ZrHf₂Si in Cmcm, no. 63; r2SCAN; C11 195 GPa; C12 72.8 GPa; C13 99.8 GPa; C22 218 GPa; C23 77.6 GPa; C33 225 GPa